Calculated properties

Q: What does MACE-MPA-0 (machine-learned potential) give for the (11-20) surface of RhCo (space group R-3m) (6.5 Å film)?
A: The surface energy σ is 2.25 J/m^2.

Q: What does HSE03 give for orthorhombic Sc2InGaAl2N6 (space group Amm2, #38) (remark: doubtful: it includes the strain energy of another functional's geometry)?
A: The enthalpy of mixing ΔH_mix from the I4mm end members ScInAlN3 and ScGaAlN3 is 16.18 meV per atom.

Q: What does r²SCAN give for the (001) surface of ThPd (space group Pnma) (8.7 Å film) (remark: doubtful)?
A: The mean density of states in a window of roughly ±0.2 eV centred on EF is 1.034 states/eV per atom.

Task: estimate the GGA-PBEsol result for the neutral V_K defect in rock-salt KCl (space group Fm-3m, #225) (cell size N_atoms = 32) (remark: doubtful).
Answer: net spin magnetization integrated over the cell 0.932 μ_B

Task: estimate the LDA result for hexagonal MgBi(11-20) surface (space group P-6m2, #187) (film 7.3 angstroms in thickness).
Answer: mean density of states in a window of roughly ±0.2 eV centred on EF 0.371 states/eV per atom

Q: What does GGA-PBEsol give for O substituting for N in ZrMoN2 (space group P-6m2) (1 in 18)?
A: The substitution energy is -1.20 eV.

Q: What does GGA-PBE give for rhombohedral Ga7AsP3Sb3 (space group R3, #146)?
A: The electron effective mass is 0.03 m_e.

Task: estimate the SevenNet-l3i5 (machine-learned potential) result for orthorhombic ordered Ta0.5Nb0.5N (space group Imm2, #44) (remark: without LO-TO splitting).
Answer: highest Γ-point phonon frequency 583 cm-1

Q: What does PET-MAD-S 1.6 (machine-learned potential) give for rhombohedral ordered Hf0.5Ti0.5C(11-20) surface (space group R-3m, #166) (film 9.4 angstroms in thickness)?
A: The surface energy σ is 3.83 J/m^2.

Task: estimate the rVV10 result for a sheet of mackinawite (FeS) (space group P4/nmm) (1 layer).
Answer: workfunction 4.95 eV

Q: What does PBE+D3(BJ) give for rhombohedral ordered Cd0.2Zn0.8S0.6Te0.4 (space group R3m, #160)?
A: The electron effective mass is 0.11 m_e.

Task: estimate the GGA-PBEsol result for delta-Ni2Si(010) surface (film 5.6 angstroms in thickness).
Answer: workfunction 5.03 eV
Measurements on Ni2Si (Pnma) find a work function of 4.9 eV.

Task: estimate the mBJ result for the As_Se defect (next to 1 Mg and 3 Zn) in trigonal ordered Mg0.5Zn0.5Se (space group P3m1, #156) (substituted fraction x = 1/18).
Answer: net spin magnetization integrated over the cell 1 μ_B and largest local magnetic moment (spin contribution) 0.284 μ_B

Task: estimate the GGA-PBE result for tetragonal NbAl2Ga (space group I-4m2, #119).
Answer: atomic volume 15.9 Å3/atom

Q: What does r²SCAN give for a sheet of PbSb2Te4?
A: The theoretical energy band gap is 1.00 eV.

Task: estimate the GGA-PBE result for cubic AgSe (space group F-43m, #216).
Answer: unit-cell parameter a 5.965 angstrom

Task: estimate the GGA-PBE result for Y3In2N5 (space group R-3m).
Answer: atomic volume 14.0 Å3/atom

Q: What does WC give for hexagonal Na3Sb(0001) surface (film 18.9 angstroms in thickness) (remark: doubtful: it includes the strain energy of another functional's geometry)?
A: The surface energy σ is 0.28 J/m^2.

Task: estimate the GGA-PBE result for a (0001)-oriented surface of low quartz (SiO2) (film 9.2 angstroms in thickness).
Answer: surface energy σ 2.20 J/m^2
In experiments on SiO2 (quartz, P3121), the mean surface energy is 0.78 J/m² (powder).

Q: What does GGA-PBEsol give for orthorhombic IrPtGe2(100) surface (space group Pmn2_1, #31) (film 7.4 angstroms in thickness)?
A: The mean density of states in a window of roughly ±0.2 eV centred on EF is 0.581 states/eV per atom.

Q: What does r2SCAN+D3(BJ) give for a sheet of Hf2Se3S3 (space group Pm) (2 layers) (remark: doubtful)?
A: The IP is 5.93 eV.

Task: estimate the LDA result for trigonal ordered Ga0.5Al0.5P(11-20) surface (space group P3m1, #156) (film 9.6 angstroms in thickness).
Answer: conduction band minimum below the vacuum level 4.21 eV

Task: estimate the PBE+D3(BJ) result for a sheet of orthorhombic Ta2Se5 (space group Pmmn, #59) (1-layer slab).
Answer: harmonic mean of the directional hole effective masses 0.398 m_e

Q: What does PW91 give for triclinic CsCrAsPTe7 (space group P1, #1)?
A: The magnetic moment is 0.27 μ_B/atom.